First-principles data

Calculations on B3PN2 (Imm2) with GFN1-xTB (tight binding) yield a polycrystalline longitudinal sound velocity of 13.35 km s⁻¹, a polycrystalline shear wave velocity of 8.418 km s⁻¹ and an elastic Debye temperature θ_D of 1392 K.
Calculations on LaIr2 (Fd-3m) with GGA-PBEsol yield a polycrystalline longitudinal sound velocity of 4.340 km s⁻¹, a polycrystalline shear wave velocity of 2.163 km s⁻¹ and an elastic Debye temperature θ_D of 272.8 K.
Calculations on HgY (Pm-3m, cubic) with PET-OMAD-S (machine-learned potential) yield a polycrystalline longitudinal sound velocity of 3.241 km s⁻¹, a polycrystalline shear wave velocity of 1.651 km s⁻¹ and an elastic Debye temperature θ_D of 189.5 K.
As measured, CsCl (Pm-3m) has a longitudinal speed of sound of 2.82 km/s (CsCl type, 286 K, Hill average from single-crystal constants, ultrasonic pulse), a transverse speed of sound of 1.576 km/s (CsCl type, 293 K, Hill average from single-crystal constants, ultrasonic pulse) and a Debye temperature of 180 K (calorimetric, approximate high-temperature limit). Calculations on alpha-CsCl (Pm-3m) with GGA-PBEsol yield a polycrystalline longitudinal sound velocity of 2.832 km s⁻¹, a polycrystalline shear wave velocity of 1.623 km s⁻¹ and an elastic Debye temperature θ_D of 166.1 K.